Simulation summary

Task: estimate the ωB97M-V/C-PCM//B3LYP-D4 result for the aqueous cleavage of the Sn-O bond of Sn(OH)3-OGa(OH)2(H2O) (a cluster model of an oxide of In, Ga, Zn or Sn, such as IGZO or ITO) by F⁻ (extra explicit waters: 3, etchant: 1 M, path: new group binds to the metal first) (remark: this method missed its lab check; the metal has fewer neighbors than in many solids, so may react far more easily than its film; the metal may hold too few waters; ωB97M-V's barriers on metals are below measured ones; forms with a further bridge, which can be much lower, were left out).
Answer: activation free energy at 25 °C (largest rise from the reactants or any earlier minimum) 47.7 kJ mol⁻¹ and decadic logarithm of the Eyring–Polanyi rate per bond in s⁻¹ at 25 °C with etchant at 1 mol dm⁻³ 4.4

Q: What does LC-ωPBE-D3(BJ)/SMD//B3LYP-D4 give for the aqueous cleavage of the Si-Si bond of Si(SiH3)(OH)2-SiH3 (a cluster model of silicon) by water (helped by F⁻) (3 further explicit waters, etchant at 1 mol/L, associative path) (remark: this method missed its lab check)?
A: The activation free energy at 25 °C (largest rise from the reactants or any earlier minimum) is 82.7 kJ mol⁻¹ and the decadic logarithm of the Eyring–Polanyi rate per bond in s⁻¹ at 25 °C with etchant at 1 mol dm⁻³ is -1.7.

Task: estimate the ωB97M-V/SMD//B3LYP-D4 result for the aqueous oxidation of the Si-Ge bond of SiH2(OH)-GeH3 (a cluster model of SiGe) by H2O2 (3 further explicit waters, etchant at 1 mol/L, multistep oxidation) (remark: this method missed its lab check; ωB97M-V's barriers for Ge and SiGe are far above those from measured etch rates).
Answer: activation free energy at 25 °C (largest rise from the reactants or any earlier minimum) 89.5 kJ mol⁻¹, decadic logarithm of the Eyring–Polanyi rate per bond in s⁻¹ at 25 °C with etchant at 1 mol dm⁻³ -2.9 and common logarithm of the per-bond second-order rate constant k_2 in L mol⁻¹ s⁻¹ (Eyring theory, 25 °C, infinite dilution) -2.9

Task: estimate the LC-ωPBE-D3(BJ)/SMD//B3LYP-D4 result for the aqueous oxidation of the Ge-H bond of GeH(GeH3)2-H (a cluster model of germanium) by H2O2 with NH3 (extra explicit H2O: 3, etchant: 1 M and preassociated, oxidation: single-step) (remark: this method missed its lab check; B3LYP-D4 and ωB97M-V disagree, so the saddle may be misplaced; ωB97M-V's barriers for Ge and SiGe are far above those from measured etch rates).
Answer: activation free energy at 25 °C (largest rise from the reactants or any earlier minimum) 174.7 kJ mol⁻¹ and log10(k_Eyring/s⁻¹) per bond at 25 °C with 1 mol/L pre-associated etchant -17.8